compound	case	method	remark	binding energy E_b of the hafnium 4f7/2 level with respect to the vacuum level of the surface without adsorbates (calibrated to one measured line) [eV]
OH-terminated m-HfO2(-111) (terminal OH: 2.3 nm⁻², bridging OH: 2.3 nm⁻²)	surface Hf atom (bonded to 6 O, and to Cl of the adsorbate; 1.8 Å below the adsorbate-free surface's top heavy atom) beside intact adsorbed AlMe2Cl, surface coverage 0.76 nm⁻²	r2SCAN ΔSCF on r2SCAN+rVV10 geometries	its lab check passed, but had no case like this; its calibration, in a metal, may not carry over; less sure for a transition metal in a compound	21.45